## w-aluminium nitride, point defect H_i, charge +1, no free-carrier scattering, 1e20 defects/cm³, averaged over directions
r²SCAN + T-matrix and Boltzmann transport results
remark: this method missed its lab check on dopants that give free carriers; the defect's scattering is probably a little low; rough, as an atom is too loosely held to be harmonic
phonon thermal conductivity at 300 K with mean free paths limited to 20 nm by boundary scattering: 27.8 W/mK
phonon thermal conductivity at 300 K with mean free paths limited to 100 nm by boundary scattering: 56.9 W/mK
phonon thermal conductivity at 300 K with mean free paths limited to 1000 nm by boundary scattering: 89.9 W/mK